Compound  Symmetry  Theory  Remark  Highest optical phonon frequency at Γ [cm-1]
SrCu2GeSb2  P-3m1  GGA-PBEsol  without LO-TO splitting  152
Ag2ZnSnSe3Te  Cm  MACE-MPA-0+D3(BJ) (machine-learned potential)  without LO-TO splitting  205
VIrCoSn  F-43m  SevenNet-0 (machine-learned potential)  without LO-TO splitting  160
Au5Li4  I4/mmm  PET-MAD-S 1.6 (machine-learned potential)  without LO-TO splitting  373
In2CoSn  F-43m  SevenNet-0 (machine-learned potential)  without LO-TO splitting  105
Cs3NaO8  C2/m  r²SCAN  without LO-TO splitting  1222
Au2InBi  Pmmm  HSE  without LO-TO splitting  109
ordered Mg0.5Zn0.5S  P3m1  PET-MAD-S 1.6 (machine-learned potential)  without LO-TO splitting  363
Cr4VSe8  P-3m1  SevenNet-l3i5 (machine-learned potential)  without LO-TO splitting  300
Cs2KPb2Cl8  P-1  PET-MAD-S 1.6 (machine-learned potential)  without LO-TO splitting  231
SrCdGeSe4  Ama2  PET-OMat-S (machine-learned potential)  without LO-TO splitting  279
GeH3Br  Cmc2_1  PBEsol+D3(BJ)  without LO-TO splitting  2118